Simulation summary

[HSE06] CoPt4Ni4 in I4/mmm, No. 139, (100) face, 7.9-Å-thick slab: calculated band gap = 0.00 eV
[SG4] La4AuAg2Ga in R-3m, No. 166: calculated band gap = 0.00 eV
[HSE12s] Pb3Se2Te in P-3m1, No. 164: calculated band gap = 0.83 eV
[HISS] La2S3 in C2/m, (010) surface, 18.9 Å film: calculated band gap = 3.41 eV [observed: bulk La2S3 (phase not stated): band gap 2.8 eV]
[SCAN] Ta2Nb in P-3m1, No. 164, (10-10) face, 16.1-Å-thick slab: calculated band gap = 0.00 eV
[r2SCAN] Y2ScAu in Imm2, No. 44: calculated band gap = 0.00 eV
[HISS+SOC] IrRh2In3, slab cut parallel to the (010) plane, thickness ≈ 13 Å, indexed as {110} in the underlying cubic cell, Ga substituted for the outermost In: calculated band gap = 0.00 eV
[HSE06] Ag3Cu7 in P4/mmm, (110) surface, 6.0 Å film: calculated band gap = 0.00 eV
[HSE06] Th2N2Se in P-3m1: calculated band gap = 2.34 eV
[HSE06] In2AlAs2Sb in I-4m2, No. 119: calculated band gap = 0.72 eV
[HISS+SOC] TiSnPtSe6 in P312, sheet, 1 layer: calculated band gap = 1.18 eV
[GW (G0W0 from PBE)] Tl2ZrBr6, slab cut parallel to the (001) plane, about 12 Å thick, orientation given in the ordered crystal's axes, with chlorine in place of the outermost bromine: calculated band gap = 4.72 eV
[r2SCAN] Mg2YPd4Al in R-3m, No. 166: calculated band gap = 0.00 eV
[HSE06] Nb6WPd in I4/mmm, No. 139, (100) face, 9.2-Å-thick slab: calculated band gap = 0.00 eV
[HSE06] Mg3Bi2 in R-3c, (0001) surface, 11.5 Å film: calculated band gap = 1.01 eV [observed: Mg3Bi2 (amorphous): optical gap 0.26 eV (film, 85 K, as deposited, unannealed, optical absorption)]
[SOGGA] La4CoBi2 in I4/mmm: calculated band gap = 0.00 eV